At the GGA-PBEsol level, Ge1 Pb3 (Pmmn) (remark: without LO-TO splitting) shows a maximum zone-center phonon frequency (no LO-TO splitting) of 179 cm^-1.

At the SevenNet-0 (machine-learned potential) level, Ba1 Ca1 O6 Sn2 (P4/mmm) (remark: without LO-TO splitting) shows a maximum zone-center phonon frequency (no LO-TO splitting) of 736 cm^-1.

At the GGA-PBEsol level, Ba3 Sn1 Te4 (Pmm2) (remark: without LO-TO splitting) shows a maximum zone-center phonon frequency (no LO-TO splitting) of 127 cm^-1.

According to PET-OMat-S (machine-learned potential), ZrFe2Sn (Fm-3m) (remark: without LO-TO splitting) has a maximum zone-center phonon frequency (no LO-TO splitting) of 227 cm^-1.

According to r²SCAN, ReRu2Sb (I4/mmm) (remark: without LO-TO splitting) has a maximum zone-center phonon frequency (no LO-TO splitting) of 244 cm^-1.

At the DFT-LDA level, Ir4 Sn1 Zn3 (I4/mmm) (remark: without LO-TO splitting) shows a maximum zone-center phonon frequency (no LO-TO splitting) of 240 cm^-1.

At the PET-OMat-S (machine-learned potential) level, Ba2 Cl1 N1 (R-3m) (remark: without LO-TO splitting) shows a maximum zone-center phonon frequency (no LO-TO splitting) of 321 cm^-1.

At the PET-OMat-S (machine-learned potential) level, Cu3 Ru1 Ti4 (Pmm2) (remark: without LO-TO splitting) shows a maximum zone-center phonon frequency (no LO-TO splitting) of 291 cm^-1.

At the r²SCAN level, Cu7 Pb1 (I4/mmm) (remark: without LO-TO splitting) shows a maximum zone-center phonon frequency (no LO-TO splitting) of 226 cm^-1.

At the GGA-PBEsol level, Li2 Mg1 Si1 Te4 (I-42m) (remark: without LO-TO splitting) shows a maximum zone-center phonon frequency (no LO-TO splitting) of 381 cm^-1.

According to GGA-PBEsol, Cu1 Hf3 Pt1 Zr3 (R3) (remark: without LO-TO splitting) has a maximum zone-center phonon frequency (no LO-TO splitting) of 232 cm^-1.

According to PET-OMAD-S (machine-learned potential), Al3 Nb4 (I4/mmm) (remark: without LO-TO splitting) has a maximum zone-center phonon frequency (no LO-TO splitting) of 296 cm^-1.

According to MACE-MPA-0 (machine-learned potential), Nb3 Sb2 (R-3m) (remark: without LO-TO splitting) has a maximum zone-center phonon frequency (no LO-TO splitting) of 193 cm^-1.

According to PET-OMat-S (machine-learned potential), Ga1 Pd1 S8 W4 (F-43m) (remark: without LO-TO splitting) has a maximum zone-center phonon frequency (no LO-TO splitting) of 564 cm^-1.

According to GGA-PBEsol, C2 In4 S1 Se1 (I-4) (remark: without LO-TO splitting) has a maximum zone-center phonon frequency (no LO-TO splitting) of 620 cm^-1.

According to PET-OMAD-S+D3(BJ) (machine-learned potential), C12H14Ru (P212121) (at 3 GPa) (remark: without LO-TO splitting) has a maximum zone-center phonon frequency (no LO-TO splitting) of 3147 cm^-1.

At the GGA-PBEsol level, NiPd5Si3 (I-4m2) (remark: without LO-TO splitting) shows a maximum zone-center phonon frequency (no LO-TO splitting) of 364 cm^-1.

At the MACE-MPA-0 (machine-learned potential) level, S1 Te5 Y4 (C2/m) (remark: without LO-TO splitting) shows a maximum zone-center phonon frequency (no LO-TO splitting) of 195 cm^-1.

According to PET-OMAD-S (machine-learned potential), Cs6 Hg4 K1 P4 Rb1 (Cm) (remark: doubtful: it relaxed to a cell whose proportions differ from the given one's by over 8%; without LO-TO splitting) has a maximum zone-center phonon frequency (no LO-TO splitting) of 348 cm^-1.

According to LDA+U, perovskite RbUO3 (remark: doubtful; without LO-TO splitting) has a maximum zone-center phonon frequency (no LO-TO splitting) of 489 cm^-1.

At the MACE-MPA-0 (machine-learned potential) level, Bi1 Hf2 K1 O6 (R3) (remark: without LO-TO splitting) shows a maximum zone-center phonon frequency (no LO-TO splitting) of 751 cm^-1.

At the HSE level, EuCu2Al (R-3m) (remark: without LO-TO splitting) shows a maximum zone-center phonon frequency (no LO-TO splitting) of 307 cm^-1.

According to GGA-PBEsol, B1 Cl4 Na1 (Cmcm) (remark: without LO-TO splitting) has a maximum zone-center phonon frequency (no LO-TO splitting) of 687 cm^-1.

At the r²SCAN level, Rb2TeO4 (I4/mmm) (remark: without LO-TO splitting) shows a maximum zone-center phonon frequency (no LO-TO splitting) of 737 cm^-1.